formula & system & theory & remark & infrared intensity (per cell, field normal to the surface) [km/mol] \\
\hline
Si(100)-(2×1), with one H on each dimer atom & band of the twist of CH2 bonded to C and Si (mixed with the rock of CH3 bonded to C; the lower in wavenumber of 2 such; one mode per cell) at the reacting site after the step Si-H* + Si(nPr)Cl3 → Si-Si(nPr)Cl2* + HCl, 1.2 nm² cell & rev-vdW-DF2 & not checked against measurements; the product may have lower forms & 3.1 \\
(101) surface of α-cristobalite SiO2 with 4.9 Q³ silanols/nm² & band of the Si-O stretch of O bonded to Hf and Si (mixed with the Hf-O stretch of O bonded to Hf and Si; one mode per cell) at the reacting site after the step O-H* + HfCl4 → O-HfCl3* + HCl, 1.6 nm² cell & r²SCAN+rVV10 & not checked against measurements; the product may have lower forms & 360 \\